First-principles data

calcium and titanium co-doped AlN, rocksalt phase, at 16.7% and 16.7% of the cation sites, respectively, fully relaxed Al32Ca8Ti8N48 supercell, one special quasi-random structure by r²SCAN+rVV10 (remark: this method missed its lab check) → energy relative to the wurtzite phase 239.5 meV per formula unit
zinc and hafnium co-doped GaN, rocksalt phase, at 12.5% and 12.5% of the cation sites, respectively, fully relaxed Ga36Zn6Hf6N48 supercell, one special quasi-random structure by r²SCAN+rVV10 (remark: this method missed its lab check) → energy relative to the wurtzite phase 590.7 meV per formula unit
zinc blende Al0.83Sc0.17N with compensating cation and N vacancies on 2.08% and 2.08% of their respective sites, fully relaxed Al39Sc8N47 supercell, one special quasi-random structure by PBEsol (remark: not checked against measurements) → energy relative to the wurtzite phase 84.4 meV per formula unit
zinc blende GaN with Ca on 4.17% of the cation sites and Zr on 4.17% of the cation sites, stress-free, one quasi-random Ga44Ca2Zr2N48 cell by PBEsol (remark: not checked against measurements) → energy relative to the wurtzite phase 31.1 meV per formula unit
hafnium-doped, cation-deficient Al0.67Sc0.33N, hexagonal BN-like polymorph with planarity enforced, 12.5% dopant and 4.17% compensating vacancies on cation sites, fully relaxed Al24Sc16Hf6N48 supercell, one special quasi-random structure by PBEsol (remark: not checked against measurements) → energy relative to the wurtzite phase 14.8 meV per formula unit
layered hexagonal (held flat) AlN with Mg on 25% of the cation sites and Ti on 25% of the cation sites, stress-free, one quasi-random Al24Mg12Ti12N48 cell by HSE06 on r²SCAN+rVV10 geometries (remark: not checked against measurements) → energy relative to the wurtzite phase 20.6 meV per formula unit
layered hexagonal (held flat) Al0.75Sc0.25N with Y on 16.7% of the cation sites, stress-free, one quasi-random Al28Sc12Y8N48 cell by r²SCAN+rVV10 (remark: not checked against measurements) → energy relative to the wurtzite phase 117.3 meV per formula unit
rock salt Zn0.67Mg0.33O with Na on 4.17% of the cation sites and compensating vacancies on 2.08% of the O sites, stress-free, one quasi-random Zn30Mg16Na2O47 cell by r2SCAN (remark: the same calculation in r2SCAN+rVV10 missed its lab check) → energy relative to the wurtzite phase 28.7 meV per formula unit
zinc blende GaN with Zn on 8.33% of the cation sites and Nb on 4.17% of the cation sites, stress-free, one quasi-random Ga42Zn4Nb2N48 cell by r2SCAN (remark: not checked against measurements) → energy relative to the wurtzite phase 48.9 meV per formula unit
GaN with dual cation substitution by Mg (16.7%) and Hf (16.7%) in the layered-hexagonal (h-BN-type) phase, layers held planar, fully relaxed Ga32Mg8Hf8N48 supercell, one special quasi-random structure by r²SCAN+rVV10 (remark: not checked against measurements) → energy relative to the wurtzite phase 230.2 meV per formula unit
rock salt Ga0.75Sc0.25N with Al on 33.3% of the cation sites, stress-free, one quasi-random Ga20Al16Sc12N48 cell by PBEsol (remark: the same calculation in r2SCAN+rVV10 missed its lab check) → energy relative to the wurtzite phase 297.2 meV per formula unit
magnesium and molybdenum co-doped AlN, rocksalt phase, at 12.5% and 4.17% of the cation sites, respectively, fully relaxed Al40Mg6Mo2N48 supercell, one special quasi-random structure by LDA (remark: the same calculation in r2SCAN+rVV10 missed its lab check) → energy relative to the wurtzite phase 83.9 meV per formula unit
B1-phase GaN with Lu occupying 33.3% of cation sites, fully relaxed Ga32Lu16N48 supercell, one special quasi-random structure by HSE06 on r²SCAN+rVV10 geometries (remark: the same calculation in r2SCAN+rVV10 missed its lab check) → energy relative to the wurtzite phase 468.6 meV per formula unit
layered h-Al0.75Sc0.25N (constrained flat) with 18.8 cat.% Zn and charge-compensating nitrogen vacancies (6.25% of N sites), fully relaxed Al27Sc12Zn9N45 supercell, one special quasi-random structure by PBEsol (remark: not checked against measurements) → energy relative to the wurtzite phase 24.3 meV per formula unit
B1-phase GaN with Yb occupying 8.33% of cation sites, fully relaxed Ga44Yb4N48 supercell, one special quasi-random structure by HSE06 on r²SCAN+rVV10 geometries (remark: the same calculation in r2SCAN+rVV10 missed its lab check) → energy relative to the wurtzite phase 812.6 meV per formula unit
Er-doped zinc-blende AlN (8.33% of cations replaced), fully relaxed Al44Er4N48 supercell, one special quasi-random structure by LDA (remark: not checked against measurements) → energy relative to the wurtzite phase 56.2 meV per formula unit
ZB GaN containing 25% zinc and 25% silicon (cation basis), fully relaxed Ga24Zn12Si12N48 supercell, one special quasi-random structure by r2SCAN (remark: not checked against measurements) → energy relative to the wurtzite phase 0.0 meV per formula unit
ZB GaN containing 16.7% calcium and 16.7% titanium (cation basis), fully relaxed Ga32Ca8Ti8N48 supercell, one special quasi-random structure by r2SCAN (remark: not checked against measurements) → energy relative to the wurtzite phase 44.7 meV per formula unit
h-BN-like Ga0.75Sc0.25N with 4.17% La substitution on the cation sublattice, layers constrained to be planar, fully relaxed Ga34Sc12La2N48 supercell, one special quasi-random structure by PBEsol (remark: not checked against measurements) → energy relative to the wurtzite phase 241.4 meV per formula unit
layered hexagonal (held flat) AlN with B on 4.17% of the cation sites, stress-free, one quasi-random Al46B2N48 cell by r²SCAN+rVV10 (remark: not checked against measurements) → energy relative to the wurtzite phase 255.7 meV per formula unit
rock salt AlN with Ca on 12.5% of the cation sites and Hf on 12.5% of the cation sites, stress-free, one quasi-random Al36Ca6Hf6N48 cell by LDA (remark: the same calculation in r2SCAN+rVV10 missed its lab check) → energy relative to the wurtzite phase 138.9 meV per formula unit
Al-doped zinc-blende Ga0.75Sc0.25N (8.33% of cations replaced), fully relaxed Ga32Sc12Al4N48 supercell, one special quasi-random structure by PBEsol (remark: not checked against measurements) → energy relative to the wurtzite phase 48.4 meV per formula unit
zinc blende Al0.75Sc0.25N with La on 8.33% of the cation sites, stress-free, one quasi-random Al32Sc12La4N48 cell by LDA (remark: not checked against measurements) → energy relative to the wurtzite phase 101.0 meV per formula unit
zinc and titanium co-doped GaN, rocksalt phase, at 25% and 25% of the cation sites, respectively, fully relaxed Ga24Zn12Ti12N48 supercell, one special quasi-random structure by r2SCAN (remark: the same calculation in r2SCAN+rVV10 missed its lab check) → energy relative to the wurtzite phase 501.1 meV per formula unit
planar-constrained layered hexagonal phase of GaN with scandium occupying entire c-axis columns at a cation fraction of 41.7%, Ga28Sc20N48 supercell, zero stress by PBEsol (remark: not checked against measurements) → energy relative to the wurtzite phase 127.7 meV per formula unit
h-BN-like Al0.67Sc0.33N with 8.33% Ga substitution on the cation sublattice, layers constrained to be planar, fully relaxed Al28Sc16Ga4N48 supercell, one special quasi-random structure by PBEsol (remark: not checked against measurements) → energy relative to the wurtzite phase 61.1 meV per formula unit
AlN with dual cation substitution by Ca (25%) and Ti (25%) in the layered-hexagonal (h-BN-type) phase, layers held planar, fully relaxed Al24Ca12Ti12N48 supercell, one special quasi-random structure by PBEsol (remark: not checked against measurements) → energy relative to the wurtzite phase 98.0 meV per formula unit
GaN with dual cation substitution by Ca (25%) and Si (25%) in the layered-hexagonal (h-BN-type) phase, layers held planar, fully relaxed Ga24Ca12Si12N48 supercell, one special quasi-random structure by r²SCAN+rVV10 (remark: not checked against measurements) → energy relative to the wurtzite phase 359.4 meV per formula unit
titanium-doped, cation-deficient Al0.67Sc0.33N, hexagonal BN-like polymorph with planarity enforced, 12.5% dopant and 4.17% compensating vacancies on cation sites, fully relaxed Al24Sc16Ti6N48 supercell, one special quasi-random structure by HSE06 on r²SCAN+rVV10 geometries (remark: not checked against measurements) → energy relative to the wurtzite phase 11.3 meV per formula unit
AlN with dual cation substitution by Mg (25%) and Hf (25%) in the layered-hexagonal (h-BN-type) phase, layers held planar, fully relaxed Al24Mg12Hf12N48 supercell, one special quasi-random structure by PBEsol (remark: not checked against measurements) → energy relative to the wurtzite phase 5.4 meV per formula unit
Be-doped zinc-blende ZnO (25% of cations replaced), fully relaxed Zn36Be12O48 supercell, one special quasi-random structure by LDA (remark: not checked against measurements) → energy relative to the wurtzite phase 8.2 meV per formula unit
zinc and zirconium co-doped GaN, rocksalt phase, at 8.33% and 8.33% of the cation sites, respectively, fully relaxed Ga40Zn4Zr4N48 supercell, one special quasi-random structure by r²SCAN+rVV10 (remark: this method missed its lab check) → energy relative to the wurtzite phase 690.2 meV per formula unit